{"compound": "trigonal Cu₂Al₃", "space_group": "#164", "method": "EAM (force field)", "lowest optical phonon frequency at Γ (imaginary shown as negative) [1/cm]": 106.8}
{"compound": "SrSeS", "space_group": "Cc", "method": "MACE-MPA-0 (machine-learned potential)", "lowest optical phonon frequency at Γ (imaginary shown as negative) [1/cm]": 47.67}
{"compound": "orthorhombic Rb₂NiTe₂", "space_group": "#71", "system": "+2% uniaxial strain along [010], other dimensions held", "method": "GGA-PBE", "lowest optical phonon frequency at Γ (imaginary shown as negative) [1/cm]": 36.59}
{"compound": "trigonal CoAg₂Al₅", "space_group": "#164", "method": "PET-OMat-S (machine-learned potential)", "lowest optical phonon frequency at Γ (imaginary shown as negative) [1/cm]": 41.01}
{"compound": "tetragonal ordered ZnSe₀.₅Te₀.₅", "space_group": "#115", "method": "PET-OMat-S (machine-learned potential)", "lowest optical phonon frequency at Γ (imaginary shown as negative) [1/cm]": 56.96}
{"compound": "trigonal ordered Sn₀.₅Ge₀.₂₅Si₀.₂₅", "space_group": "#156", "system": "-0.75% biaxial strain in the (0001) plane", "method": "PET-OMAD-S (machine-learned potential)", "lowest optical phonon frequency at Γ (imaginary shown as negative) [1/cm]": 39.55}
{"compound": "AlZn", "space_group": "P-6m2", "method": "GGA-PBEsol", "lowest optical phonon frequency at Γ (imaginary shown as negative) [1/cm]": 102.9}
{"compound": "SiO2", "space_group": "P6222", "system": "+3% biaxial strain in the (10-10) plane, other dimensions held", "method": "non-SCC DFTB (tight binding)", "lowest optical phonon frequency at Γ (imaginary shown as negative) [1/cm]": 103.5}
{"compound": "Si2N2O", "space_group": "Cmc21", "system": "+3% biaxial strain in the (100) plane, other dimensions held", "method": "GGA-PBEsol", "lowest optical phonon frequency at Γ (imaginary shown as negative) [1/cm]": 157.4, "average electronic part of the relative permittivity": 3.401, "long-wavelength index of refraction (isotropic average)": 1.844, "experimental value": "unstrained Si2N2O (sinoite, Cmc21): refractive index = 1.855 (at 589 nm, middle principal value)"}
{"compound": "LuGa2AlO6", "space_group": "R3", "method": "SevenNet-0 (machine-learned potential)", "lowest optical phonon frequency at Γ (imaginary shown as negative) [1/cm]": 133.9}
{"compound": "antifluorite sodium sulphide", "method": "PET-OMat-S (machine-learned potential)", "lowest optical phonon frequency at Γ (imaginary shown as negative) [1/cm]": 178.5}
{"compound": "cubic MgCdGa₄O₈", "space_group": "#216", "system": "+2% biaxial strain in the (001) plane, other dimensions held", "method": "GGA-PBE", "lowest optical phonon frequency at Γ (imaginary shown as negative) [1/cm]": 116.1, "average electronic part of the relative permittivity": 4.271, "long-wavelength index of refraction (isotropic average)": 2.067}
{"compound": "InN (indium nitride)", "system": "+2.25% shear strain between [11-20] and [0001]", "method": "GGA-PBEsol", "lowest optical phonon frequency at Γ (imaginary shown as negative) [1/cm]": 83.70}
{"compound": "orthorhombic ScGe₂NbO₆", "space_group": "#38", "method": "GGA-PBE", "lowest optical phonon frequency at Γ (imaginary shown as negative) [1/cm]": 87.64}
{"compound": "cubic cerium dioxide", "system": "+1% biaxial strain in the (001) plane, other dimensions held", "method": "GGA-PBEsol", "lowest optical phonon frequency at Γ (imaginary shown as negative) [1/cm]": 263.2, "average electronic part of the relative permittivity": 7.909, "long-wavelength index of refraction (isotropic average)": 2.812, "experimental value": "unstrained CeO2 (Fm-3m): refractive index = 2.18 (at 550 nm); unstrained CeO2 (fluorite, Fm-3m): electronic permittivity = 5.31"}
{"compound": "cubic ordered Sn₀.₂₅Si₀.₇₅C", "space_group": "#215", "method": "MACE-MPA-0 (machine-learned potential)", "lowest optical phonon frequency at Γ (imaginary shown as negative) [1/cm]": 187.3}
{"compound": "rhombohedral SrAl₂B₂S₇", "space_group": "#155", "method": "MACE-MPA-0 (machine-learned potential)", "lowest optical phonon frequency at Γ (imaginary shown as negative) [1/cm]": -97.26}
{"compound": "orthorhombic ordered Ge₀.₅Si₀.₅O₂", "space_group": "#65", "system": "+3% biaxial strain in the (001) plane", "method": "GGA-PBEsol", "lowest optical phonon frequency at Γ (imaginary shown as negative) [1/cm]": 189.3, "average electronic part of the relative permittivity": 3.962}
{"compound": "C40 tungsten disilicide", "system": "+1% biaxial strain in the (11-20) plane", "method": "PET-MAD-S 1.6 (machine-learned potential)", "lowest optical phonon frequency at Γ (imaginary shown as negative) [1/cm]": 147.9}
{"compound": "Y2ScGaN4", "space_group": "P2/m", "method": "GGA-PBEsol", "lowest optical phonon frequency at Γ (imaginary shown as negative) [1/cm]": -75.18}
{"compound": "monoclinic TaSi₃CGe₃", "space_group": "#8", "method": "PET-MAD-S 1.6 (machine-learned potential)", "lowest optical phonon frequency at Γ (imaginary shown as negative) [1/cm]": 56.87}
{"compound": "LiF (lithium fluoride)", "system": "+0.5% uniaxial strain along [001]", "method": "GGA-PBE", "lowest optical phonon frequency at Γ (imaginary shown as negative) [1/cm]": 264.1, "average electronic part of the relative permittivity": 2.049, "long-wavelength index of refraction (isotropic average)": 1.432, "double refraction (n_e − n_o)": 0.001, "experimental value": "unstrained LiF (Fm-3m): electronic permittivity = 1.9 (table mostly at 300 K), refractive index = 1.392 (single crystal, visible)"}
{"compound": "tetragonal PbSc₂ZrO₆", "space_group": "#123", "method": "GGA-PBEsol", "lowest optical phonon frequency at Γ (imaginary shown as negative) [1/cm]": -292.4}
{"compound": "fluorite-type lutetium dihydride", "space_group": "#225", "system": "-2% biaxial strain in the (001) plane", "method": "PET-OMat-S (machine-learned potential)", "lowest optical phonon frequency at Γ (imaginary shown as negative) [1/cm]": 1005}
{"compound": "orthorhombic W₂CrS₆O₃", "space_group": "#65", "method": "PET-OMat-S (machine-learned potential)", "remark": "doubtful: it relaxed to a cell whose proportions differ from the given one's by over 8%", "lowest optical phonon frequency at Γ (imaginary shown as negative) [1/cm]": -52.08}
{"compound": "ScHfNi4", "space_group": "F-43m", "method": "PET-OMat-S (machine-learned potential)", "lowest optical phonon frequency at Γ (imaginary shown as negative) [1/cm]": 96.11}
{"compound": "monoclinic ScCu₂GaO₄", "space_group": "#12", "method": "SevenNet-l3i5+D3(BJ) (machine-learned potential)", "lowest optical phonon frequency at Γ (imaginary shown as negative) [1/cm]": 93.71}
{"compound": "zincblende boron nitride", "system": "+1.5% uniaxial strain along [111]", "method": "DFT-LDA", "lowest optical phonon frequency at Γ (imaginary shown as negative) [1/cm]": 1031}
{"compound": "trigonal Al₃SbAs₂", "space_group": "#156", "system": "+2.25% shear strain between [11-20] and [1-100]", "method": "GGA-PBE", "lowest optical phonon frequency at Γ (imaginary shown as negative) [1/cm]": 52.49}
{"compound": "cubic WSe₃ (tungsten triselenide)", "space_group": "#221", "method": "GGA-PBEsol", "lowest optical phonon frequency at Γ (imaginary shown as negative) [1/cm]": -43.24}
{"compound": "hexagonal gadolinia", "space_group": "#164", "method": "r2SCAN meta-GGA", "lowest optical phonon frequency at Γ (imaginary shown as negative) [1/cm]": 103.7}
{"compound": "orthorhombic ordered Si₀.₅Ge₀.₂₅Sn₀.₂₅", "space_group": "#25", "method": "GFN1-xTB (tight binding)", "lowest optical phonon frequency at Γ (imaginary shown as negative) [1/cm]": 57.24}